DFT results

With r²SCAN, we obtain for a Cd atom occupying an Ag lattice site (Cd_Ag) in AgNO3 (silver nitrate) [P21212] (1 of 8 replaced) a substitution energy of -0.2 eV.